Task: estimate the r2SCAN result for dissolved Re in AuAl2 in Fm-3m (rich limits set by the pure elements or spontaneous vacancies, ignoring other compounds) (remark: this method missed its lab check; this route is in doubt).
Answer: Q (V_Al mechanism, equilibrium, Au-rich, from the most stable site) 2.49 eV and Al-rich equilibrium activation enthalpy of diffusion via V_Al, with its most stable site as the zero of energy 5.40 eV

Task: estimate the PBEsol on r²SCAN geometries result for silicon impurity atoms dissolved in ScAl in Pm$\bar{3}$m, no. 221 (rich limits set by the pure elements or spontaneous vacancies, ignoring other compounds) (remark: the same calculation in r2SCAN missed its lab check; this route is in doubt).
Answer: Q (V_Al mechanism, equilibrium, Sc-rich, from the most stable site) 2.95 eV and Al-rich equilibrium activation enthalpy of diffusion via V_Al, with its most stable site as the zero of energy 3.88 eV